First-principles data

When CoRu7Ge4Si4 (space group P1) (far pair) is calculated with PET-OMat-S+D3(BJ) (machine-learned potential), the pair association energy (negative favors association) is -0.030 eV.